Calculated properties

FeWTe2 (space group P3m1); r²SCAN+rVV10; DOS at EF with SOC 0.006 per eV per atom
ZrTe₅ (space group Cmcm, #63); r²SCAN+rVV10; DOS at EF with SOC 0.016 per eV per atom